DFT results

[r2SCAN] V_In near the Al2O3/In0.5Ga0.5As(001) interface (As-terminated In0.5Ga0.5As), 8.4 Å into the In0.5Ga0.5As from interface 2, lower As-terminated (001) In0.5Ga0.5As surface against Al2O3, 4 As nearest neighbours (remark: one site in one model; one charge is only metastable; the same calculation in HSE06 missed its lab check): thermodynamic charge transition level ε(-2/-3) referenced to the In0.5Ga0.5As valence band maximum = 0.41 eV